indium zinc oxide (amorphous, 1 In per 2 Zn), H atom (of a hydroxyl; nearest O at 0.970 and 2.38 Å; its O has Zn at 2.04 Å (which has 4 O), Zn at 2.06 Å (3 O), Zn at 2.10 Å (5 O)) at interstitial H (charge -1; as a hydroxyl; nearest metals Zn at 2.5 Å, Zn at 2.5 Å, Zn at 2.6 Å, Zn at 2.6 Å and In at 2.7 Å)
functional: r²SCAN
remark: such values missed their lab check, which had only other elements; a learned potential made the glass; it may ionize in a larger cell; metals trap two of the electrons, and in HSE06 such forms are almost never as stable as charge +1
NQCC C_Q for ²H: 0.287 MHz
EFG asymmetry parameter η: 0.01

In-Ga-Zn oxide (amorphous, 5:1:6 metal atomic ratio), H atom (of a hydroxyl; nearest O at 0.973 and 2.27 Å; its O has Zn at 2.10 Å (which has 4 O), In at 2.25 Å (6 O), In at 2.32 Å (6 O)) at interstitial H (charge +1; as a hydroxyl; nearest metals Zn at 2.3 Å, Zn at 2.5 Å, In at 2.5 Å, In at 2.7 Å and In at 2.9 Å)
functional: r²SCAN
remark: such values missed their lab check, which had only other elements; a learned potential made the glass
NQCC C_Q for ²H: 0.277 MHz
EFG asymmetry parameter η: 0.04

In-Ga-Zn oxide (amorphous, 2:1:1 metal atomic ratio), H atom (of a hydroxyl; nearest O at 1.005 and 1.66 Å; its O has Ga at 1.89 Å (which has 4 O), Zn at 2.04 Å (5 O)) at interstitial H (charge +1; as a hydroxyl; nearest metals Zn at 2.3 Å, Ga at 2.4 Å, Zn at 2.9 Å, Zn at 3.0 Å and In at 3.0 Å)
functional: r²SCAN
remark: such values missed their lab check, which had only other elements; a learned potential made the glass; the structure isn't a minimum in HSE06
NQCC C_Q for ²H: 0.185 MHz
EFG asymmetry parameter η: 0.06

amorphous Ga-Zn oxide (Ga:Zn = 5:1), H atom (neighbours Ga at 1.63 Å (which has 2 O), Ga at 1.70 Å (5 O); nearest O at 2.37 and 2.51 Å) at an O vacancy holding one H (charge -1; as H on metal; the missing O was bonded to 3 Ga; nearest metals Ga at 1.3 Å, Ga at 2.0 Å, Ga at 2.4 Å, Ga at 3.0 Å and Ga at 3.5 Å)
functional: LAK on r2SCAN geometries
remark: such values missed their lab check, which had only other elements; a learned potential made the glass; metals trap two of the electrons, and in HSE06 such forms are almost never as stable as charge +1
NQCC C_Q for ²H: 0.111 MHz
EFG asymmetry parameter η: 0.10